Computed values

At the PBE+D3(BJ) level, the (110) facet of cubic disodium sulfide (Na2S) (space group #225) (20.3 Å thick layer) shows an electron affinity of 2.24 eV. According to DFT (PBEsol), the (110) surface of vacancy-ordered double perovskite Cs2SnCl6 (space group Fm-3m) (14.6 Å film) has an electron affinity of 4.53 eV. According to PET-OMat-S (machine-learned potential), the (110) facet of orthorhombic IrCuAl2 (space group #67) (6.5 Å thick layer) has a surface energy of 1.55 J/m². At the DFT (PBE) level, the (11-20) facet of hexagonal KHgSb (space group #194) (4.8 Å thick layer) shows an ionization potential of 3.27 eV. According to DFT (PBE), triclinic LiAgMgC2O6 (space group #1) (remark: doubtful) has a hole mass (harmonic mean over directions) of 3.485 m_e. At the r2SCAN+D4 level, the (110) facet of B2 potassium iodide (15.4 Å thick layer) shows an ionization potential of 5.28 eV. Experimentally, KI (Fm-3m) has an ionisation energy of 7.3 eV (photoemission threshold). At the MACE-MPA-0+D3(BJ) (machine-learned potential) level, the Bi_{Ge} defect (site 1 of 5) in monoclinic ordered Ge2.5Si0.5N4 (space group #6) (1 in every 10 substituted) shows a substitution energy of 3.79 eV. At the WC level, the (001) facet of moganite (silicon dioxide) (10.3 Å thick layer) shows an electron affinity of 4.81 eV. Experimentally, SiO2 (amorphous) has an electron affinity of 0.9 eV (298 K). According to DFT (PBEsol), the (11-20) facet of trigonal MnSiSb2 (space group #156) (6.0 Å thick layer) has a work function of 4.79 eV. According to optB88-vdW, trigonal NbSeTe (space group #156) has a density of states within about 0.4 eV of the Fermi level of 0.758 states/eV per atom. At the DFT (PBEsol) level, the (100) surface of ZrO2 (space group P42/nmc) (3.6 Å film) shows a surface energy of 0.94 J/m². Experiment gives ZrO2 (tetragonal, P42/nmc) a mean surface energy of 0.9 J/m² (nanostructure, surface enthalpy, nanocrystalline samples, area from XRD crystallite size, oxide melt solution calorimetry). According to DFT (PBEsol), the Bi_{Ge} defect in orthorhombic MgGa2GeN4 (space group #25) ((001) biaxial strain ε_∥ = +2% (ordered-cell indexing), 1 of 4 sublattice sites) has a net spin moment of the cell of 0.926 μB and a largest spin moment on one atom of 0.166 μB.